Computed values

layered perovskite MgRb₂F₄, +3% uniaxial deformation along [100], cell otherwise fixed by HSE06 hybrid DFT => lowest zone-center optical phonon frequency (negative if imaginary) 76.33 cm⁻¹